Computed values

Compound & Case & Functional & Remark & ²⁵Mg nuclear quadrupole coupling constant [MHz] & Electric field gradient asymmetry parameter & Spin-up minus spin-down electron count in the atom's Voronoi cell [electrons] & Atomic s spin population ρ_s (PAW sphere) [electrons] & Spin-up minus spin-down p occupation in the atom's PAW sphere [electrons] & d-orbital spin population in the atom's PAW sphere [electrons] \\
\hline
MgO (magnesium oxide) & phosphorus-on-oxygen substitution, charge +2, spin 1/2, about C2 symmetry, nucleus: Mg with 5 O at 1.93 to 2.18 Å and 1 P at 2.41 Å, 2.41 Å from the atom with the most spin, mean of 2 alike & HSE06 & this charge is never the stable one & -4.02 & 0.39 & 0.069 & 0.004 & 0.009 & 0.006 \\